DFT results

HSE06 predicts that Y_Sn in rutile SnO2 (charge 0, spin 1/2, about Cs symmetry, nucleus: Sn with 6 O at 1.99 to 2.14 Å, 2.14 Å from the atom with the most spin) (remark: the isotropic part lacks core polarization) has an isotropic ¹¹⁹Sn hyperfine coupling a of 119 MHz and an axial ¹¹⁹Sn hyperfine coupling b (A∥ = a + 2b) of 4.53 MHz.